First-principles data

Within DFT-r2SCAN, a +2 charged peroxide defect (self-trapped holes) in amorphous InGaZnO4 with a low density of 4.75 g cm⁻³ (within a few Å of an O site at EV, initially d(O–Zn) = 1.85, 1.91 Å and d(O–In) = 2.08 Å) (remark: a learned potential made the glass; not checked against measurements, and a related check on crystals missed; one site in one model; includes a lasting rearrangement of the glass; the holes would rather be in the valence band) is found to have a charge-state transition level (0/+2) under the CBM of 1.87 eV and a charge-state transition level (0/+2) referenced to the VBM of -0.29 eV.
Zr on Hf's site in monoclinic HfO2 [P21/c] (neutral, 1e20 defects/cm³, averaged over directions) was studied in PBEsol (partly with r2SCAN force constants) + T-matrix and Boltzmann transport (remark: the same calculation in r2SCAN missed its lab check; the host's anharmonic force constants fit less well than usual), where its lattice thermal conductivity κL at 300 K for a boundary mean free path of 20 nm equals 5.19 W m⁻¹ K⁻¹, its lattice thermal conductivity κL at 300 K for a boundary mean free path of 100 nm equals 8.17 W m⁻¹ K⁻¹ and its lattice thermal conductivity κL at 300 K for a boundary mean free path of 1000 nm equals 11.4 W m⁻¹ K⁻¹.
Within ωB97M-V//ωB97X-D3(BJ), gaseous Cu(Me-amd) (name: (N,N'-dimethylacetamidinato)copper) (remark: not checked against measurements) is found to have an EA_ad (rearranged anion structure) of 0.80 eV.
Within LC-ωPBE-D3(BJ)/SMD//B3LYP-D4, Si-O bond breaking by HF2⁻(aq) in SiO2 modeled as a Si(OH)F2-OSi(OH)3 cluster (3 extra explicit H2O, [etchant] = 1 M, associative pathway) (remark: this method missed its lab check) is found to have a free energy of the pre-reaction complex with respect to the isolated reactants at 25 °C of -2.2 kJ/mol, a ΔG‡(TS1) vs. separated reactants (Si–F formation + H transfer, 25 °C) of 13.6 kJ/mol, a G_rel of the 1st intermediate (adduct, T = 25 °C, referenced to separated reactants) of -14.5 kJ/mol, a ΔG_TS2 (Si-F bond forming + H transfer, T = 25 °C, relative to the free reactants) of 34.2 kJ/mol, a G_rel of intermediate 2 (adduct, 25 °C, reference: reactants at infinite separation) of 17.4 kJ/mol and a relative free energy ΔG of the adduct INT3 at 25 °C with the separated reactants as reference of 2.6 kJ/mol.
Within DFT-r2SCAN, Te on Si's site at the 90° Shockley partial in Si [Fd-3m] (Burgers vector 1/6⟨112⟩, line along ⟨110⟩, glide plane (111), core structure: glide set, with the double-period reconstruction, one defect per 15.4 Å of line) (remark: this method missed its lab check) is found to have an Eb to the dislocation (Eb > 0 attractive), EF at midgap, q_core = +1, q_bulk = +2 of 0.72 eV, a binding energy to the dislocation in charge state +2 (positive = attractive) of 0.40 eV, a binding energy to the dislocation in charge state +1 (positive = attractive) of 0.76 eV and a binding energy to the dislocation in charge state 0 (positive = attractive) of 1.01 eV.
Within r2SCAN+rVV10, the reaction Al (adatom) + Si (top layer) → Al (top layer) + Si (adatom) (incorporation of an adatom) on clean Si(001)-2×1 (2.36 nm² cell) (remark: not checked against measurements) is found to have an incorporation energy (negative if favorable) of -0.10 eV.
Within rev-vdW-DF2, CrO2F2 in the solid state (layered P21/c phase, primitive cell with Z = 4) (remark: this method missed its lab check on differences between like compounds; melting and decomposition are ignored; the volume may be wrong, to judge by measurements; the crystal's bond lengths may be wrong, to judge by measurements; this functional's sublimation energies depend on the pseudopotentials) is found to have a vapour pressure at -175 °C expressed as log₁₀(p/Pa) of 2.8, a vapour pressure at -125 °C expressed as log₁₀(p/Pa) of 6.7, a vapour pressure at 25 °C expressed as log₁₀(p/Pa) of 10.3 and a temperature at which the vapour pressure of the solid reaches 1 Torr of 93 K.
Within rev-vdW-DF2//r2SCAN+rVV10, the reaction [C2H3O2]* + Ru(tmm)(CO)3 → [C2H3O2]Ru(tmm)(CO)2* + CO (Ru(tmm)(CO)3 = tricarbonyl(trimethylenemethane)ruthenium) at a full inhibitor layer of acetic acid (bound by AcOH + OH* → C2H3O2* + H2O; 4.1 per nm²), less one molecule per cell, on amorphous MoO3 with an OH density of 4.1 nm⁻², as a model of native Mo oxide (1.46 nm² supercell) (remark: not checked against measurements; a structure isn't fully relaxed; one patch of a glass that a learned potential made; the reference layer relaxed to a lower form) is found to have an E(adsorbed products) − E(separated reactants) of 0.84 eV and a ΔE_rxn (separated reactants → separated products) of 1.01 eV.
initially bare wurtzite ZnO(10-10) after replacing 1.5 O per nm² with S (1.34 nm² surface cell) was studied in r2SCAN+rVV10, where its valence band maximum of the slab relative to vacuum equals -5.99 eV and its absolute conduction band edge energy of the slab (vacuum scale) equals -4.85 eV.
Within DFT-PBEsol, theta-phase CuAl2, (101)[010] symmetric tilt GB, Zn on Al site (one impurity atom per 0.92 nm²) (remark: not checked against measurements; a lower structure of the clean boundary exists) is found to have an energy of the solute at its most stable segregation site minus that on a substitutional site in bulk CuAl2 of -0.23 eV.
the gas-phase reaction SiCl(CH3)3 + Si(OH)(NH2)3 → Si(CH3)3(OSi(NH2)3) + HCl (second reactant: a molecular model of a silanol on nitride; surface modeled: silicon nitride) was studied in ωB97X-D3(BJ), where its Si–Cl bond distance (reacting bond, first reactant) equals 2.08 Å, its Si-Cl Mayer BO (reacting bond, reactant 1) equals 1.09, its Hirshfeld stockholder charge of the first reactant's silicon atom equals 0.39 e, its H–O interatomic distance for the bond undergoing reaction in the second reactant equals 0.96 Å and its Mayer bond order of the reacting H-O bond in the second reactant equals 0.94.
the aqueous half-reaction [RuO(H2O)5]²⁺ + e⁻ ⇌ [Ru(OH)2(H2O)4]⁺ was studied in ωB97M-V/SMD//B3LYP-D4 with no outer waters and a literature proton hydration energy (remark: this method missed its lab check; the method's mean absolute error on like measurements is 0.49 V), where its standard potential E° vs. SHE equals 1.35 V.
The reaction Ru(C6H6)(chd) → C12H13Ru* + H* (by C-H scission; Ru(C6H6)(chd) = (benzene)(1,3-cyclohexadiene)ruthenium) on Mo(110) (clean surface) (1.12 nm² supercell) was studied in r2SCAN+rVV10 (remark: this method missed its lab check on barriers; crowded by its periodic images; the adsorbed molecule has a nearly broken bond), where its surface reaction barrier starting from the adsorbed state equals 1.46 eV.
Within ωB97X-D3(BJ), gaseous Ru(OAc)3⁺ (triplet, cation of: tris(acetato)ruthenium) is found to have a charge on the Ru atom from Hirshfeld population analysis (HPA) of 0.85 e, a least positive Hirshfeld charge on one acetato ligand of 0.04 e, a most positive Hirshfeld charge on one acetato ligand of 0.06 e, a Ru Hirshfeld spin population of 1.62, a lowest Hirshfeld spin population on one acetato ligand of 0.11 and a highest Hirshfeld spin population on one acetato ligand of 0.14.
B on Si's site next to interstitial C in 4H-SiC [P63mc] (4H polytype, charge +1, on the Si site with 4 C at 1.88 to 1.89 Å, atom: Si with 4 C at 1.88 to 2.03 Å, 3.1 Å from the defect) was studied in PBEsol ΔSCF on r2SCAN geometries (remark: such values missed their lab check; the frozen core may make Si's shifts 10 to 20% too large), where its Si 2p XPS chemical shift vs. the equivalent site in the defect-free crystal equals 0.60 eV and its Si 2p core-level binding energy shift relative to the average over Si sites in the perfect crystal equals 0.63 eV.
Within r2SCAN + a wind-force scattering model, the jump of one host Ti atom into a neighboring Ti vacancy in TiAl [P4/mmm] (2.81 Å jump with fractional vector 1, 0, 0) (remark: this method missed its lab check; the scattering model may not suit this case; rough, as the atom's moment jumps along the path; rough, as its electronic state may switch along the path; not relaxed in its magnetic state; its sign is often wrong in transition metals) is found to have an electron-wind coefficient K = Z*_wind ρ for current along the jump (negative for a push along the electron flow) of -57 μΩ·cm.
An inhibitor layer of trimethoxy(phenyl)silane (bound by SiPh(OMe)3 + H* → SiC8H11O2* + CH4O) on a-Si3N4 with an areal density of 4.3 per nm² for NH2 and 4.3 per nm² for NH (1.16 nm² supercell) was studied in HSE06-D3(BJ)//r2SCAN+rVV10 (remark: r2SCAN+rVV10 missed its lab check on layers' densities and losses; one patch of a glass that a learned potential made; the slab has a lower form; this layer may not form), where its reaction energy per newly adsorbed molecule as the surface density rises from 0 to 0.9 molecules/nm² equals -0.74 eV, its reaction energy per newly adsorbed molecule as the surface density rises from 0.9 to 1.7 molecules/nm² equals -0.55 eV and its reaction energy per newly adsorbed molecule as the surface density rises from 1.7 to 2.6 molecules/nm² equals 0.47 eV.
gaseous AlF3(PMe3) (name: trifluoro(trimethylphosphine)aluminium) was studied in r2SCAN-D4//ωB97X-D3(BJ) (remark: not checked against measurements; the ion is at best metastable; a dipole-bound anion wouldn't show in this basis), where its adiabatic electron affinity for forming the anion as weakly bound fragments equals -0.21 eV.
gaseous GaI (name: gallium monoiodide) was studied in ωB97M-V without VV10//ωB97X-D3(BJ) (remark: not checked against measurements), where its electronic contribution to the mean static polarizability equals 10.7 Å³.
A Ge_Al center in cubic AlP (N_defect = 1e20 cm^-3, charge state +1, free-carrier scattering omitted) was studied in r2SCAN + T-matrix and Boltzmann transport (remark: this method missed its lab check on dopants that give free carriers; the defect's scattering is probably a little low), where its relative decrease in lattice thermal conductivity κL at 300 K equals 39 % and its thermal resistivity increment ΔW (300 K) equals 6.1 m K/kW.
the surface step H2O* + I* → HI* + OH* on the (111) face of iridium was studied in harmonic transition-state theory on r2SCAN+rVV10//rev-vdW-DF2 (remark: the same calculation in rev-vdW-DF2 missed its lab check on barriers), where its log10 k_fwd (s⁻¹ per site, unit coverages) at 200 °C equals -10.7, its log10 k_fwd (s⁻¹ per site, unit coverages) at 300 °C equals -6.8, its log10 k_fwd (s⁻¹ per site, unit coverages) at 400 °C equals -4.0 and its log10 of the reverse reaction rate per site in s⁻¹ at unit coverages and 300 °C equals 11.6.
Within r2SCAN ΔSCF on r2SCAN+rVV10 geometries, a surface Si atom (bonded to H, Si and 4 Ti; level with the adsorbate-free surface's top heavy atom) beside reacted AsH3 (split into AsH2 (on Si and Ti) and H (on Si and Ti)) on bare (001) surface of C54-TiSi2 (surface concentration Γ = 0.64 nm⁻²) (remark: its lab check passed, but had no case like this; the thin slab distorts; the surface is metastable, as it has a lower form; other products may be lower) is found to have a Si 2p3/2 core-electron binding energy (CEBE) from EF on a scale anchored to one measured line of 99.46 eV, a Si 2p3/2 binding energy shift relative to the substrate peak of 0.48 eV, an initial-state component of the Si 2p3/2 binding energy shift with respect to the substrate line of 0.58 eV and a screening component of the substrate-referenced silicon 2p3/2 binding-energy shift of -0.10 eV.
Within a collision-limit estimate on ωB97M(2)//PBE0-D3(BJ), the gas-phase reaction [Sn(OMe)4]2 → 2 Sn(OMe)4 (remark: not checked against measurements) is found to have a log₁₀ of the upper-bound high-pressure-limit rate coefficient in s⁻¹ at 200 °C of 4.1, a log₁₀ of the upper-bound high-pressure-limit rate coefficient in s⁻¹ at 300 °C of 6.9 and a log₁₀ of the upper-bound high-pressure-limit rate coefficient in s⁻¹ at 400 °C of 8.8.
A N_i center in GeSi3 [P-4m2] (ordered alloy) was studied in DFT-HSE06 (remark: a lower state may be missing; this method missed its lab check), where its highest stable charge state equals 1 e and its lowest thermodynamically stable charge state equals -1 e.